| Formula | Case | Functional | Remark | Surface formation energy [J/m2] |
|---|---|---|---|---|
| ilmenite-type ZnGeO3 | (11-20) slab, 5.0 Å thick layer | DFT (LDA) | doubtful: it includes the strain energy of another functional's geometry | 1.5 |